Simulation summary

DFT-HSE06 run on BiMnSbTe4, freestanding sheet finished: calculated energy band gap = 1.08 eV